Computed values

compound	symmetry	system	functional	remark	result
gas-phase reaction GaMe(OH)2 → GaMe(OH) + OH	-	-	a collision-limit estimate on ωB97M(2)//PBE0-D3(BJ)	not checked against measurements	log10 of an upper bound on the high-pressure rate constant in s⁻¹ (200 °C) -30.5; log10 of an upper bound on the high-pressure rate constant in s⁻¹ (300 °C) -22.0; log10 of an upper bound on the high-pressure rate constant in s⁻¹ (400 °C) -16.1
F-43m InP host with tellurium incorporated at 1.56% of the phosphorus lattice positions (3.1×10²⁰ cm⁻³)	-	ordered doping with neutral centers, lattice parameters constrained to undoped r2SCAN+rVV10 values, excluding spin-orbit coupling	DFT-r2SCAN	not checked against measurements	shift of the valence band edge on doping (aligned at the host's cores) -0.022 eV; spectral weight kept by the valence band edge 99 %; share of the valence band edge on Te 1.1 %; shift of the conduction band edge on doping (aligned at the host's cores) -0.016 eV; spectral weight kept by the conduction band edge 99 %; share of the conduction band edge on Te 0.4 %
Ga2O3 with an amorphous structure	-	O atom (bonded to 3 Ga; 3.03 Å from the defect) at interstitial H (charge +1; as a hydroxyl; nearest metals Ga at 2.4 Å, Ga at 2.5 Å, Ga at 2.5 Å, Ga at 2.7 Å and Ga at 2.8 Å)	LAK on r2SCAN geometries	such values missed their lab check; a learned potential made the glass	quadrupole coupling C_Q of ¹⁷O 5.33 MHz
clean (111) facet of Cu	-	reaction [C2H3O2]* + Zr(NMe2)4 → NMe2* + [C2H3O2]Zr(NMe2)3* (Zr(NMe2)4 = tetrakis(dimethylamido)zirconium) at a full inhibitor layer of acetic acid (bound by AcOH → C2H3O2* + ½ H2; 6.7 per nm²), less one molecule per cell,, 1.48 nm² of surface per supercell	optB88-vdW//r2SCAN+rVV10	not checked against measurements; from a constrained structure, not a true saddle; the top may be a constrained point on the way into the layer	transition-state energy (relative to the separated reactants) -0.32 eV
Al3YN4	Cm	hydrogen interstitial defect (H(i)), alloy with ordered site occupancies	DFT-r2SCAN	-	distance from the H atom to its nearest neighbour, N (charge +1) 1.03 Å; distance from the H atom to its nearest neighbour, Al (charge -1) 1.76 Å
a free-standing (101) film of 8 cation layers cut from polar orthorhombic (Pca21) HfO2	-	polar axis c, with 1 × (O replaced by N on the positive face and O replaced by F on the negative face) per 36 Å² cell	r2SCAN+rVV10	not checked against measurements; the k-mesh can miss a band edge	electron affinity (from the bulk band edge, polarization's positive face) 1.95 eV; electron affinity (from the bulk band edge, polarization's negative face) 2.68 eV
L21 InAg2Y	-	r2SCAN-relaxed structure	DFT-HSE06	-	mean Fermi velocity 8.72 ×10⁵ m/s
zinc blende GaN co-doped with 4.17% Zn and 4.17% Hf on the cation sites	-	fully relaxed, single Ga44Zn2Hf2N48 SQS	HSE06 on r2SCAN+rVV10 geometries	this method missed its lab check	computed band gap (counting any defect levels) 2.5 eV
InPdLu	P-62m	Fuchs–Sondheimer p = 0, no grain-boundary scattering, averaged over orientations	RPBE + a Boltzmann size-effect model	not checked against measurements; its bulk resistivity comes from a calculation that missed its lab check	thin-film resistivity at 295 K (5 nm thick) 67.6 μΩ cm; thin-film resistivity at 295 K (10 nm thick) 56.8 μΩ cm; thin-film resistivity at 295 K (20 nm thick) 51.4 μΩ cm; thin-film resistivity at 295 K (50 nm thick) 48.4 μΩ cm
Si-terminated IrSi(011) with one Ir atom 0.6 Å below the surface replaced by Pt	-	cell edges b₀ < a₀ < c₀	rev-vdW-DF2	this method missed its lab check on pure metals	substitution energy (Pt taken from solid Pt, Ir returned to solid Ir) -0.46 eV; segregation energy (from the like site 3.5 Å deep, negative if this site is favored) -0.15 eV
the aqueous equilibrium [RuF5(H2O)]²⁻ + F⁻ ⇌ [RuF6]³⁻ + H2O	-	-	ωB97M-V/C-PCM//B3LYP-D4 with no outer waters	the same calculation in ωB97M-V/SMD missed its lab check	log10 of the binding constant at 25 °C 4.1
Ru(CH3C(O)CHC(CH2)O) on the Ru(10-11) surface	-	-	r2SCAN+rVV10//rev-vdW-DF2	the same calculation in rev-vdW-DF2 missed its lab check	formation energy (against Ru(s), CH4(g), H2O(g) and H2(g)) 4.56 eV
bilayer of GaSe-type Ga2SSe (Se-Ga-Ga-S from the bottom) on H-MoTe2 in AbA AccA stacking	-	atomic planes listed from the bottom, A/B/C for anions, layers strained to share one in-plane unit cell	r2SCAN+rVV10	not checked against measurements	energy relative to AbA BaaB stacking 71.56 meV per unit cell; interlayer spacing between the facing atomic planes 4.071 Å; electrostatic potential step (vacuum above minus below) -201.5 mV
NH adsorbed on fluorinated α-Al2O3(0001), with 15.3 bridging F per nm²	-	coverage 0.73 per nm², reacted: NHF (with F from the surface, on Al)	HSE06-D3//r2SCAN+rVV10	not checked against measurements; other products may be lower	reactive adsorption energy from the gas (negative if exothermic) -0.41 eV
Cu-doped Σ5 (001) twist grain boundary in fcc Rh	-	Rh-site substitution at the site of greatest compression, GB area per solute 0.72 nm²	DFT-r2SCAN	this method missed its lab check	segregation energy from a substitutional site in bulk Rh (negative if bound) -0.18 eV
amorphous SiO2 with 4.1 OH/nm²	-	reaction [C5H9O2]* + Ru(EtCp)2 → EtCp* + [C5H9O2]Ru(EtCp) (Ru(EtCp)2 = bis(ethylcyclopentadienyl)ruthenium) at a full inhibitor layer of pivalic acid (bound by tBuCOOH + OH* → C5H9O2* + H2O; 2.8 per nm²), less one molecule per cell,, 1.45 nm² slab cell, gas phase at 10 Pa	transition-state theory on optB88-vdW//r2SCAN+rVV10	not checked against measurements; from a constrained structure, not a true saddle; one patch of a glass that a learned potential made; the final products' energy is unknown; the slab has a lower form; with estimated vibrations	log10 of the net rate per site in s⁻¹, ignoring competing reactions (150 °C) -49.6; log10 of the net rate per site in s⁻¹, ignoring competing reactions (250 °C) -40.5; log10 of the net rate per site in s⁻¹, ignoring competing reactions (350 °C) -34.5
hydroxylated ZrO2 (monoclinic) (001), 7.5 bridging OH/nm^2	-	reaction O-H* + ZrCp(NMe2)3 → O-Zr(C5H5)(NMe2)2* + HNMe2 (first ligand exchange), slab model with a 1.07 nm² lateral cell	r2SCAN+rVV10	-	H-N distance at the transition state (a bond that the reaction forms) 1.31 Å; Zr-O distance at the transition state (a bond that the reaction forms) 2.13 Å; O-H distance at the transition state (a bond that the reaction breaks) 1.20 Å; Zr-N distance at the transition state (a bond that the reaction breaks) 2.24 Å; lower bound on the transition state's imaginary frequency 840 cm-1
one Ne atom on free-standing monolayer h-BN with a six-atom hole (one ring) whose 6 rim atoms each carry one H	-	at the transition state for permeation	r2SCAN+rVV10	-	distance from the sheet's mid-plane 0.11 Å; lateral distance from the defect's centre 0.13 Å; Bader charge of Ne -0.04 e; shortest distance from the guest Ne to the sheet's H 1.95 Å; widening of the opening (mean in-plane move of the nearest atoms away from the guest) 0.08 Å; largest displacement of an atom of the sheet 1.19 Å
amorphous indium gallium zinc oxide with an atomic ratio of In:Ga:Zn = 2:1:1	-	O atom (bonded to 3 In and 1 Zn; 2.84 Å from the defect) at an O vacancy (charge 0; the missing O was bonded to 4 In; nearest metals In at 1.7 Å, In at 1.9 Å, In at 2.4 Å, In at 2.7 Å and In at 3.6 Å)	HSE06 on r2SCAN geometries	such values missed their lab check; a learned potential made the glass	quadrupole coupling C_Q of ¹⁷O 3.09 MHz
an isolated pair of neutral Ca and Se atoms	-	lowest electronic state found, relative to the separate atoms	scalar-relativistic PBE0	not checked against measurements	interaction energy (1.2 Å apart) 52.15 eV; interaction energy (1.3 Å apart) 34.92 eV; interaction energy (1.4 Å apart) 23.55 eV; interaction energy (1.5 Å apart) 15.71 eV; interaction energy (1.6 Å apart) 9.917 eV; interaction energy (1.8 Å apart) 2.443 eV
Zn2Lu	Imma	crystal structure from r²SCAN, cell edges a, b, c in order of increasing length	LAK	-	ballistic conductance per area (across the (111) plane) 0.555 ×10¹⁵ S/m²
wurtzite-type AlN with indium on 25% of the cation sites, segregated to every second (0001) plane	-	Al36In12N48 supercell, zero stress, monodomain	r2SCAN+rVV10	not checked against measurements	piezoelectric constant e33 1.19 C/m²; piezoelectric constant e31 -0.55 C/m²; piezoelectric constant e15 -0.39 C/m²; piezoelectric constant e31,f of a clamped film -0.90 C/m²
atomic H adsorbed on bare Cu2O(111)	-	coverage 0.81 per nm²	r2SCAN+rVV10	distant slab atoms move, so it may depend on the cell's size; the surface is metastable, as it has a lower form	net Bader charge on the adsorbate -0.26 e; vacuum level shift on adsorption 0.06 eV; magnitude of the adsorbate's Hirshfeld spin moment 0.05 μB
amorphous Si2N2O substrate exposing 1.7 NH2, 3.4 OH and 3.4 NH sites per square nanometer	-	reaction O-H* + SiHCl3 → O-SiHCl2* + HCl, 1.18 nm² slab cell, gas phase at 10 Pa	transition-state theory on HSE06-D3(BJ)//r2SCAN+rVV10	r2SCAN+rVV10 missed its lab check on sticking probabilities; its edge-sharing tetrahedra may be unusually reactive; one patch of a glass that a learned potential made; the slab has a lower form	log10 of the reaction probability per collision (250 °C) -2.5
Si-terminated TaSi2(10-12) with an adlayer of Br atoms	-	slab area 1.53 × 10⁻¹⁴ cm² per cell	optB88-vdW//rev-vdW-DF2	not checked against measurements; the surface itself rearranges	mean formation energy per adsorbate (7.9 per nm², against Br2(g)) -1.70 eV; mean formation energy per adsorbate (9.2 per nm², against Br2(g)) -1.55 eV
an adlayer of atomic F on Al/Ir-terminated IrAl(110)	-	1.02 nm² cell	rev-vdW-DF2	the surface itself rearranges	work function (3.9 per nm²) 5.87 eV; mean Bader charge per adsorbate (3.9 per nm²) -0.88 e; work function (5.9 per nm²) 6.00 eV; mean Bader charge per adsorbate (5.9 per nm²) -0.86 e; work function (7.8 per nm²) 6.17 eV; mean Bader charge per adsorbate (7.8 per nm²) -0.85 e
the reaction CH3CHCHC* → CH2CHCHC* + H* on Si-terminated NbSi2(10-12)	-	-	rev-vdW-DF2	not checked against measurements	reaction energy (each species adsorbed separately) 0.17 eV
gaseous Nb(OH)4	-	name: tetrahydroxoniobium	ωB97M-V//ωB97X-D3(BJ)	-	Nb 4d share of the extra electron's orbital in the relaxed anion 67 %; Nb 5s share of the extra electron's orbital in the relaxed anion 29 %; root-mean-square radius of the extra electron's orbital in the relaxed anion 1.7 Å
uncovered (111) face of aluminum	-	Hf atom (bonded to 4 N, and to 2 Al of the surface) of intact adsorbed Hf(NMe2)4, areal coverage of 0.91 per square nanometer	r2SCAN+rVV10	-	shortest bond length Hf-N 2.03 Å; longest bond length Hf-N 2.35 Å; bond length Hf-Al (to the surface) 3.12 Å; height above the adsorbate-free surface's top heavy atom 2.9 Å
the gas-phase reaction SiMe3(NHMe) → SiMe3 + NHMe	-	-	ωB97M(2)//PBE0-D3(BJ)	not checked against measurements	bond dissociation enthalpy at 298 K 429.7 kJ/mol
gaseous NbO(NEtMe)3	-	-	PBE0-D3(BJ)	-	dipole moment 3.37 D; HOMO energy -5.75 eV; computed HOMO-LUMO gap 5.44 eV; zero-point energy 876.4 kJ/mol; standard entropy at 298 K 609 J/(mol K); harmonic wavenumber of the strongest infrared band 2986 cm-1
gaseous Bi(NMe2)3	-	name: tris(dimethylamido)bismuth	ωB97M-V without VV10//ωB97X-D3(BJ)	not checked against measurements	mean static electronic polarizability 22.6 Å³